First-principles data

* low quartz (SiO2), osmium-for-silicon substitution, charge +2, spin 1, about C2 symmetry, nucleus: O with 2 Si at 1.58 to 1.63 Å, 4.1 Å from the atom with the most spin, mean of 2 alike: r2SCAN on HSE06 geometries (remark: the ground state is unsure) ¹⁷O nuclear quadrupole coupling e²Qq/h -4.96 MHz, site spin magnetisation (Voronoi-cell integration) 0.005 electrons
* reaction Ru(dmpd)2* → Ru(dmpd)* + dmpd* on Ru(0001) precovered with 0.6 dmpd per nm², 1.59 nm² cell, dmpd: 2,4-dimethylpentadienyl: RPBE//rev-vdW-DF2 (remark: the path may rise further; any barrier to entering the layer is left out; only an estimate, as no saddle converged) Ea,app (from the gas-phase reactant) 2.61 eV
* amorphous 5:1:6 indium-gallium-zinc oxide, O atom (neighbours Zn at 1.89 Å (which has 4 O), Ga at 1.95 Å (5 O), In at 2.14 Å (5 O); 2.35 Å from the defect) at interstitial H (charge -1; as H on metal; nearest metals Zn at 1.6 Å, In at 2.0 Å, Zn at 2.4 Å, Zn at 2.6 Å and Zn at 3.2 Å): r2SCAN ΔSCF (remark: not checked against measurements; a learned potential made the glass; usually not the lowest form at this charge; includes a lasting rearrangement of the glass; without the cell's charged background, about 0.2 eV higher per unit of positive charge) O 1s BE shift vs. mean O BE of the defect-free film -0.65 eV
* bilayer of MoSiGeN4 (N-Si-N-Mo-N-Ge-N from the bottom) on MoSi2N4 in AbBcBbA BaAcAaB stacking, anion positions in capital letters, lowest plane first, strained to remove the lattice mismatch: LDA (remark: not checked against measurements) Ev vs. top-surface vacuum level -5.980 eV, conduction-band minimum (CBM) measured from the upper-surface vacuum level -4.490 eV
* CH3-terminated Si(111) (one CH3 per surface Si atom), F atom (bonded to Si of the surface) of reacted XeF2 (split into Xe (with no bond to the surface), CH3F (with CH3 from the slab, with no bond to the surface) and F (on Si)), surface concentration Γ = 0.87 nm⁻²: PBEsol ΔSCF on r2SCAN+rVV10 geometries (remark: its lab check passed, but had no case like this; other products may be lower) F 1s BE (vs. E_vac of the adsorbate-free surface, one-point calibration to experiment) 689.41 eV
* amorphous 1:3:6 indium-gallium-zinc oxide, metal atom (of those within 4 Å) whose 1s level changes most at an O vacancy (charge +2): HSE06 on r2SCAN geometries (remark: such values missed their lab check; a learned potential made the glass; most sites include a lasting rearrangement of the glass) average absolute value of e²qQ/h (C_Q) for ⁷¹Ga at 7 such sites occupied by gallium 31.0 MHz, lower end of the range of unsigned ⁷¹Ga quadrupole couplings C_Q at 7 such gallium sites 16.5 MHz, upper end of the range of unsigned ⁷¹Ga quadrupole couplings C_Q at 7 such gallium sites 69.3 MHz, SD (1σ) of absolute ⁷¹Ga C_Q values (7 Ga sites) 17.9 MHz
* amorphous InGaZnO4 slab bearing 6.9 OH per square nanometer of surface, band of the O-H stretch of OH bonded to Ga (one mode per cell) at the reacting site before the step O-AlCl2* + H2O → O-AlCl(OH)* + HCl (earlier: AlCl3 monomer binds at O-H and loses Cl as HCl), cell area 1.2 nm²: rev-vdW-DF2 (remark: one small patch, and a learned potential made the glass) avg. bond length (stretching bonds) 0.973 Å
* amorphous HfO2 bearing 6.7 OH groups per square nanometer, N atom (in C11H24HfN3; bonded to H, 2 C and Hf; donating an H bond to O) of reacted HfCp(NMe2)3 (split into C9H17HfN2 (on O) and C2H7N (with H from the slab, with no bond to the surface)), surface concentration Γ = 0.84 nm⁻²: PBEsol ΔSCF on r2SCAN+rVV10 geometries (remark: not checked against measurements; one small patch, and a learned potential made the glass; other products may be lower) nitrogen 1s core-electron binding-energy shift relative to N bonded to 2 C and Hf in gaseous HfCp(NMe2)3, averaged over 3 such atoms 0.40 eV
* amorphous In2O3, In atom (with a share of the trapped electrons; neighbours O at 2.15, 2.20, 2.22, 2.32 and 2.48 Å; nearest metal In at 2.82 Å; 3.98 Å from the defect) at interstitial H (charge -1; as a hydroxyl; nearest metals In at 2.5 Å, In at 2.6 Å, In at 2.7 Å, In at 2.8 Å and In at 2.9 Å): LAK ΔSCF on r2SCAN geometries (remark: not checked against measurements; a learned potential made the glass; it may ionize in a larger cell; metals trap two of the electrons, and in HSE06 such forms are almost never as stable as charge +1; includes a lasting rearrangement of the glass; without the cell's charged background, about 0.2 eV higher per unit of positive charge) In 3d BE shift vs. mean In BE of the defect-free film -0.11 eV
* gaseous SiF2(OSiH3), name: difluoro(siloxo)silicon: G0W0@ωB97X-D3(BJ)//ωB97X-D3(BJ) (remark: not checked against measurements) negative of the energy of occupied level 1 relative to vacuum, counted from the highest, degenerate levels grouped 9.9 eV, negative of the energy of occupied level 2 relative to vacuum, counted from the highest, degenerate levels grouped 12.6 eV, negative of the energy of occupied level 3 relative to vacuum, counted from the highest, degenerate levels grouped 12.8 eV, negative of the energy of occupied level 4 relative to vacuum, counted from the highest, degenerate levels grouped 14.7 eV, negative of the energy of occupied level 5 relative to vacuum, counted from the highest, degenerate levels grouped 14.7 eV, negative of the energy of occupied level 6 relative to vacuum, counted from the highest, degenerate levels grouped 15.8 eV
* amorphous 3:1:1 indium-gallium-zinc oxide, O atom (bonded to 3 In and 1 Zn at 2.00 to 2.33 Å), pristine structure from quench run 7: r²SCAN (remark: such values missed their lab check; a learned potential made the glass) ¹⁷O quadrupolar coupling constant C_Q 1.15 MHz, ηQ 0.86
* reaction NiI* → Ni* + I* on Ni/Si-terminated NiSi(010) (axes b < a < c): r2SCAN+rVV10//rev-vdW-DF2 (remark: this method puts whole depositions too far uphill) ΔE_rxn (species adsorbed separately) 0.14 eV
* amorphous indium gallium magnesium oxide (In:Ga:Mg = 1:1:1 in atomic ratio) with interstitial hydrogen, charge state -1, H bonded to Ga (1.55 Å), closest O 2.40 Å away from H: r²SCAN (remark: a learned potential made the glass; this method's wavenumbers just missed their lab check) maximum harmonic vibrational wavenumber of H 1965 cm-1, net charge on H by Bader partitioning -0.40 e
* alpha-Al2O3, technetium-for-aluminum substitution, overall spin moment 1 μB when the defect charge is +3, 2 μB when it is +2: r²SCAN (remark: one charge would lose its carrier to a band; this method missed its lab check) ε(3+/2+) − Ev -0.15 eV, Ec − ε(3+/2+) 7.30 eV
* pristine (110) facet of Ta, ordered monolayer of the thiol C6HF5S (R-SH → RS* + ½ H2, R = pentafluorophenyl), packing density 3.26 molecules/nm², 2 per supercell: optB88-vdW on rev-vdW-DF2 geometries (remark: this kind of calculation missed its lab check; such changes were mostly too negative; noisy by about 0.05 eV; a ring has leant over, and binds through its carbons) ΔΦ 0.56 eV
* rutile GeO2 (P42/mnm), copper-for-germanium substitution, charge -2, spin 1/2, about C2h symmetry, nucleus: Ge with 6 O at 1.80 to 1.93 Å, 2.83 Å from the atom with the most spin, mean of 2 alike: HSE (remark: the isotropic part lacks core polarization) isotropic ⁷³Ge hyperfine constant 3.65 MHz, anisotropic ⁷³Ge hyperfine coupling constant b (A∥ = a + 2b) 0.10 MHz
* hydroxylated (0001) slab of wurtzite ZnO (bridging OH: 5.6 nm⁻²), N atom (bonded to 2 C and Hf, and to Zn of the surface; one of 2 alike) of intact adsorbed Hf(NMe2)4, surface concentration Γ = 0.92 nm⁻²: r2SCAN ΔSCF on r2SCAN+rVV10 geometries (remark: its lab check passed, but had no case like this; the slab has an unscreened polarization field; the slab's own field lowers the top's lines by roughly 0.2 eV against the substrate's; a bond of the surface opens) N 1s BE (vs. E_vac of the adsorbate-free surface, one-point calibration to experiment) 401.26 eV
* luzonite Ga3AlAs4 (P-43m), scandium-for-gallium substitution, ordered phase of the alloy, optimal growth conditions for incorporation, chemical potentials of -3.19 eV (Sc) and -0.9 eV (Ga) relative to their elemental references: r2SCAN with HSE06 band edges (remark: not checked against measurements) E_form at the VBM (q = 0) 1.58 eV, E_form at the VBM (q = -1) 3.61 eV, defect formation enthalpy with the Fermi energy at midgap 1.58 eV
* Pca21 ZrO2 with Se replacing 3.12% of the anions, stress: 0, cell: Zr32O62Se2, polarization switching: homogeneous, path: via tetragonal: r2SCAN+rVV10 (remark: not checked against measurements; the tetragonal structure is no minimum here, so the path may pass by others) energy of the switched state relative to the initial state, with the dopant sites unchanged 0.0 meV per formula unit, switched charge density along c divided by two (Ps) 62.9 μC cm⁻²
* amorphous indium gallium zinc oxide (In:Ga:Zn = 10:1:1 in atomic ratio) with interstitial hydrogen, 177-atom model no. 2: r2SCAN + transition-state theory (remark: a learned potential made the glass; the activation energy is too high, to judge by measurements) log10 of the defect diffusion coefficient in cm²/s for charge state +1 at 100 °C -18.2, log10 of the defect diffusion coefficient in cm²/s for charge state +1 at 200 °C -14.7, log10 of the defect diffusion coefficient in cm²/s for charge state +1 at 300 °C -12.4, log10 of the defect diffusion coefficient in cm²/s for charge state +1 at 400 °C -10.8
* Si replacing Hf near the interface of (100)-oriented orthorhombic Hf0.5Zr0.5O2 on amorphous SiO2, layer: amorphous SiO2, distance from interface 1: 0.1 Å, bonded atoms: 6 O: HSE (remark: one site in one model; a metastable level; includes a wider rearrangement of the stack; not converged with the cell's size; this method missed its lab check) Et − Ev (-1/-2), a-SiO2 5.15 eV, CTL (-1/-2) depth below the a-SiO2 CBM 2.32 eV
* hydroxylated m-ZrO2(-111) surface bearing 2.3 terminal and 2.3 bridging OH plus 2.3 H2O per nm², reaction O-H* + SiH3(NiPr2) → O-SiH3* + HNiPr2 (first ligand exchange), 1.33 nm² surface cell: HSE06-D3(BJ)//r2SCAN+rVV10 (remark: not checked against measurements) energy change from the separated reactants to the separated products, at the energetically preferred site found -1.06 eV
* uncovered Cu(111) surface, reaction NH2* → NH* + H* (ligand's decomposition on a metal; following NH3 → NH2* + H), 0.88 nm² surface cell: r2SCAN+rVV10 (remark: not checked against measurements) E_rxn 0.46 eV, reaction energy to the product at the most stable site found 0.35 eV
* amorphous gallium zinc oxide with an atomic Ga:Zn ratio of 1:2, O atom (neighbours Zn at 1.95 Å (which has 4 O), Zn at 1.98 Å (3 O), Ga at 2.00 Å (4 O), Zn at 2.10 Å (4 O); 2.28 Å from the defect) at an O vacancy (charge 0; the missing O was bonded to 2 Ga and 2 Zn; nearest metals Ga at 1.5 Å, Zn at 1.5 Å, Ga at 1.9 Å, Zn at 2.9 Å and Ga at 3.5 Å): r2SCAN ΔSCF (remark: not checked against measurements; a learned potential made the glass) O 1s BE shift vs. mean O BE of the defect-free film -0.49 eV
* zinc-blende InP, gold-for-indium substitution, charge +1, spin 3/2, about Td symmetry, nucleus: In with 4 P at 2.56 to 2.57 Å, 8.33 Å from the atom with the most spin, mean of 12 alike: HSE (remark: the ground state is unsure; the isotropic part lacks core polarization) smallest-magnitude principal value of the ¹¹⁵In hyperfine tensor -0.64 MHz, indium-115 hyperfine tensor eigenvalue with the second-largest absolute value -2.71 MHz, principal ¹¹⁵In hyperfine coupling constant of largest magnitude -2.74 MHz
* tetragonal Al3Hf (I4/mmm), freestanding 0.45 nm (101) film, Al3Ti-type (D022), 5 atomic planes, Al termination on both sides, truncated 0.90 Å above the next Al layer, 300 K, transport direction [010], resolved by projection onto atomic spheres: r²SCAN proportion of the total ballistic conductance G_bal in atomic plane 1 from the top (a plane of aluminum) 11.0 %, proportion of the total ballistic conductance G_bal in atomic plane 2 from the top (a plane of aluminum) 6.8 %, proportion of the total ballistic conductance G_bal in atomic plane 3 from the top (a plane of hafnium) 64.4 %
* W on Mo's site in a stack of monoclinic HfO2(010) between Mo(110) electrodes with 5.6 more O per nm², outermost electrode layer at interface 1, site coordinated by 9 Mo + 2 O, 9.4×10¹³ cm⁻²: LAK (remark: one site in one model; only its sign was checked against measurements) electron Schottky barrier shift (positive if the effective work function rises) -0.03 eV
* amorphous 2:1:2 indium-gallium-zinc oxide, O atom (of a hydroxyl; neighbours Zn at 1.96 Å (which has 4 O), Zn at 2.01 Å (4 O), In at 2.28 Å (6 O); H at 0.981 Å; 0.98 Å from the defect) at interstitial H (charge +1; as a hydroxyl; nearest metals Zn at 2.5 Å, Zn at 2.5 Å, Ga at 2.5 Å, In at 2.7 Å and In at 3.2 Å), broadened by 1 eV, energy scale aligned to the experimental peak of ZnO: r2SCAN with half a core hole (remark: such values missed their lab check; a learned potential made the glass) O K-edge absorption onset at a cross section of 0.25 Mb 534.17 eV, O K-edge absorption centroid position in the 528–548 eV window 540.16 eV, photon energy at the only peak of the oxygen K-edge X-ray absorption spectrum 540.0 eV
* anatase TiO2 (101) (bulk I41/amd, free-standing slab, 6 cation layers), 2×1 cell, bare, doped with 1 N for O and 1 F for O per 39 Å² cell, dopants in the second cation layer: PBEsol on r2SCAN+rVV10 geometries (remark: not checked against measurements) solution energy of N taking up HF and NH3 and giving off H2O 1.416 eV per N, Δ(E_vac,near − E_vac,far) on doping (faces near to and far from the dopants) -0.15 eV
* reaction Ir(C2H4)2(Cp)* → Ir(C2H4)(Cp)* + C2H4* on Ir(211) precovered with 7.7 CO per nm², surface cell area 1.82 nm²: harmonic transition-state theory on rev-vdW-DF2 (remark: this method missed its lab check on clean surfaces' barriers; may be too fast, as any rise to the separated fragments isn't counted) log10 of the forward rate constant in s⁻¹ at 200 °C 12.1, log10 of the forward rate constant in s⁻¹ at 300 °C 12.3, log10 of the forward rate constant in s⁻¹ at 400 °C 12.4
* amorphous 4:1:1 indium-gallium-zinc oxide, In atom (bonded to 6 O; 2.99 Å from the defect) at interstitial H (charge -1; as a hydroxyl; nearest metals In at 2.5 Å, In at 2.5 Å, Zn at 2.5 Å, In at 2.8 Å and In at 3.0 Å): HSE06 on r2SCAN geometries (remark: such values missed their lab check, which had only other elements; a learned potential made the glass; metals trap two of the electrons, and in HSE06 such forms are almost never as stable as charge +1; includes a lasting rearrangement of the glass; the sign means little, as η is near 1) ¹¹⁵In NQCC (C_Q) -114 MHz
* bare 4H-polytype SiC(11-20), surface Si atom (bonded to 3 C, and to S of the adsorbate; 0.1 Å below the adsorbate-free surface's top heavy atom) beside intact adsorbed EtSH, surface concentration Γ = 0.93 nm⁻²: HSE06 ΔSCF on r2SCAN+rVV10 geometries (remark: its lab check passed, but had no case like this; at best metastable, as a reacted form is lower) Si 2p3/2 BE (vs. E_vac of the adsorbate-free surface, one-point calibration to experiment) 105.72 eV, Si 2p3/2 relative binding energy (substrate line set to zero) 0.16 eV